First-principles data

rhombohedral ScYO3 [R-3, No. 148] by PBEsol => calculated smallest direct gap 4.562 eV